Computed values

RPBE-D3//r2SCAN+rVV10 gives GeH4 adsorbate on a bare m-HfO2(001) slab (molecular adsorption, coverage 0.95 nm⁻²) (remark: not checked against measurements; the surface is metastable, as it has a lower form; at best metastable, as a reacted form is lower in r2SCAN+rVV10) a ΔE_ads (negative means binding) of -0.39 eV.